Calculated properties

We ran one-shot HSE06 on r2SCAN+rVV10 orbitals and geometries on a free-standing (110) film of 6 cation layers cut from tetragonal (P42/nmc) ZrO2 (indexed on a 3.6 × 3.6 × 5.2 Å cell, with 2 HF taken up on each face per 26 Å² cell) (remark: not checked against measurements; sensitive to the arrangement of H; the k-mesh can miss a band edge) and found that its average bulk-based EA of the two surfaces is 2.51 eV. When an unsupported (101) nanosheet comprising 12 cationic layers of orthorhombic Pca21-HfO2 (polar along c, F⁻ addition (positive face) paired with O-to-F exchange (negative face), 1 of each per cell, in-plane area 36 Å²) is calculated with r2SCAN+rVV10 (remark: not checked against measurements; the k-mesh can miss a band edge), the electron affinity (EA) based on the bulk conduction band edge, on the face with positive polarisation charge is 2.16 eV and the electron affinity of the P− face measured from the bulk E_C is 2.57 eV. We ran HSE06 on r2SCAN+rVV10 geometries on an unsupported (101) nanosheet comprising 8 cationic layers of orthorhombic Pca21-Hf0.5Zr0.5O2 (polar axis c, Hf and Zr in alternate planes, with 1 × (O replaced by N on the positive face and O replaced by F on the negative face) per 37 Å² cell) (remark: not checked against measurements; the k-mesh can miss a band edge) and found that its electron affinity (EA) based on the bulk conduction band edge, on the face with positive polarisation charge is 1.90 eV and its electron affinity of the P− face measured from the bulk E_C is 2.50 eV. When a free-standing slab model of the anatase (I41/amd) TiO2 (112) surface containing 8 cation layers (nothing adsorbed on either face) is calculated with HSE06 on r2SCAN+rVV10 geometries (remark: not checked against measurements; the k-mesh can miss a band edge), the average bulk-based EA of the two surfaces is 5.26 eV.